Computed values

* La2Mg5Cd3 (C222): PBEsol avg. distance from Mg to its 5 NNs 2.881 angstrom